crystal; symmetry; system; functional; remark; result; measured
ordered K2Se2.5S0.5; Cm; -; r²SCAN+D3(BJ); -; volume per atom 29.5 Å^3/atom; -
(010)-oriented AuRbI3 surface; C2/m; slab thickness = 11.8 Å; optB88-vdW; -; surface energy γ 0.24 J/m^2; -
(100)-oriented AlIn2P2Sb surface; I4mm; slab thickness = 5.6 Å; DFT-r2SCAN; doubtful; N(E) within ~0.2 eV of E_F 0.426 states/eV per atom; -
ZnGeAs2; -; (110) slab, ~8 Å thick, outermost As replaced by Bi; DFT-HSE06; -; ionization energy 4.65 eV; -
Nb2Ti2C3N; I4/mmm; -; DFT-r2SCAN; -; N(E) within ~0.4 eV of E_F 0.314 states/eV per atom; -
Ga3In3As2PSb3; Pm; -; mBJ; -; electron effective mass 0.06 mₑ; -
Al3PN2; Cmc21; -; DFT-HSE06; -; calculated band gap 3.48 eV; -
ZrSnC2; P-4m2; -; DFT-PBEsol; -; calculated band gap 0.30 eV; -
(001)-oriented pyrite-type CuS2 surface; -; slab thickness = 5.7 Å; DFT (LDA); -; "average distance from each atom to its closest neighbor 2.142 angstrom; distance between the top and bottom atomic planes of the slab 4.041 angstrom; shortest nearest-neighbor distance 2.056 angstrom"; -
Mo2WNbS8; P-6m2; -; optB88-vdW; -; "N(E) within ~0.4 eV of E_F 0.191 states/eV per atom; G_VRH 35.53 GPa; Young's modulus E in the Hill approximation 89.25 GPa; elastic modulus C11 214.8 GPa; elastic modulus C12 62.95 GPa; elastic modulus C13 12.45 GPa"; -
MgSn2O3; Cmc21; -; r²SCAN+D3(BJ); doubtful: it includes the strain energy of another functional's geometry; E_f -1.79 eV/atom; -
KCu3S2; C2/m; (100) surface, 19.8 Å film; DFT-PBEsol; -; EA 3.14 eV; -
Sn3SSe5; -; P on the Se site (site 4 of 5) in a sheet, 1 out of 15; DFT-PBEsol; -; substitution energy E_sub 1.92 eV; -
Zn4Mg2S3Te3; Cm; -; vdW-DF-C09; -; "hole effective mass (harmonic mean over directions) 0.335 mₑ; Mg2STe–Zn2STe mixing energy (P3m1 endmembers as reference) -0.128 meV atom⁻¹"; -
CaF2; Pnma; -; DFT-PBEsol; doubtful: it includes the strain energy of another functional's geometry; E_f -4.05 eV/atom; CaF2 (Fm-3m): formation enthalpy = -1228 kJ/mol (298 K)
AlGaInScS6; R3; -; MACE-MPA-0 (machine-learned potential); -; K_0 84 GPa; -